{"formula": "chromium diarsenide", "sg": "C2/m", "xc": "DFT-PBEsol", "remark": "without LO-TO splitting", "highest optical phonon frequency at Γ [cm-1]": 362}
{"formula": "F6Fr2GaNa", "sg": "Fm-3m", "xc": "DFT-PBEsol", "remark": "without LO-TO splitting", "highest optical phonon frequency at Γ [cm-1]": 473}
{"formula": "As2La3Se", "sg": "Immm", "case": "on the lattice of La3As2S", "xc": "HISS", "remark": "without LO-TO splitting", "highest optical phonon frequency at Γ [cm-1]": 185}
{"formula": "Be3CdS3Se", "sg": "Pmm2", "case": "-3% uniaxial strain along [100]", "xc": "MACE-MPA-0 (machine-learned potential)", "remark": "without LO-TO splitting", "highest optical phonon frequency at Γ [cm-1]": 586}